DFT results

Crystal  Space group  Case  Method  Remark  Result
orthorhombic barium yttrium palladium antimonide (Ba2YPd3Sb4)  C222  point defect Pb(Sb) (site 2 of 3), substituted fraction x = 1/12  HSE03  -  density of states within about 0.4 eV of the Fermi level 0.349 states/eV per atom
BaAg2BSe4  I-42m  C substituting for B, 1 in 4  GGA-PBEsol  -  density of states within about 0.4 eV of the Fermi level 0.304 states/eV per atom
NiCuZnAl  P4mm  neutral Cu vacancy, 32-atom cell  r²SCAN  -  density of states within about 0.4 eV of the Fermi level 0.354 states/eV per atom
cubic intermetallic RuIr7  Fm-3m  -  HSE  -  density of states within about 0.4 eV of the Fermi level 0.739 states/eV per atom
orthorhombic Al2In2NAs3  Amm2  neutral point defect As(N), simulation box of 32 atoms  GGA-PBEsol  -  density of states within about 0.4 eV of the Fermi level 0.126 states/eV per atom
hexagonal AuV4C2S  P-6m2  neutral point defect Va(S), simulation box of 32 atoms  vdW-DF-cx  -  density of states within about 0.4 eV of the Fermi level 0.669 states/eV per atom
hP12-WB2  P63/mmc  point defect Y(W), doped with 25% yttrium  HSE  -  density of states within about 0.4 eV of the Fermi level 0.213 states/eV per atom
tantalum selenide (Ta2Se)  -  neutral point defect Va(Ta) (13-fold site) in a sheet, simulation box of 54 atoms  GGA-PBEsol  -  density of states within about 0.4 eV of the Fermi level 0.535 states/eV per atom
orthorhombic niobium nitride (Nb3N)  Pnma  point defect Hf(Nb) (14-fold site), substituted fraction x = 1/24  r²SCAN  -  density of states within about 0.4 eV of the Fermi level 0.498 states/eV per atom
Ta2WMoS8  P-6m2  Sb substituting for S (site 2 of 4), 12.5% Sb  rev-vdW-DF2  -  density of states within about 0.4 eV of the Fermi level 0.483 states/eV per atom
tetragonal strontium iron boride (SrFeB)  P4/nmm  point defect La(Sr), substituted fraction x = 1/8  HISS  doubtful: the cell isn't fully relaxed  density of states within about 0.4 eV of the Fermi level 0.383 states/eV per atom; spin polarisation near the Fermi level 12.01 %; net spin moment of the cell 12.58 μB; largest spin moment on one atom 1.824 μB
rhombohedral intermetallic La4Zn2In  R-3m  -  GGA-PBEsol  -  density of states within about 0.4 eV of the Fermi level 1.089 states/eV per atom
BaPtZn  P63/mmc  Cd substituting for Zn, 1 in 12  optB88-vdW  -  density of states within about 0.4 eV of the Fermi level 0.437 states/eV per atom
hexagonal strontium silver silicide (SrAgSi)  P63/mmc  point defect Ba(Sr), substituted fraction x = 1/8  GGA-PBEsol  -  density of states within about 0.4 eV of the Fermi level 0.700 states/eV per atom
cubic yttrium ruthenium oxide (Y2Ru2O7)  Fd-3m  point defect Sn(Y), substituted fraction x = 1/8  GGA-PBEsol  doubtful: the cells may be in different spin or electronic states, so their differences needn't come from the stated change  density of states within about 0.4 eV of the Fermi level 0.653 states/eV per atom; spin polarisation near the Fermi level -7.55 %; net spin moment of the cell 1.455 μB; largest spin moment on one atom 0.923 μB
ζ′-SnAu5  -  point defect Ga(Au) (next to 10 Au and 2 Sn), doped with 20% gallium  GGA-PBEsol  -  density of states within about 0.4 eV of the Fermi level 0.303 states/eV per atom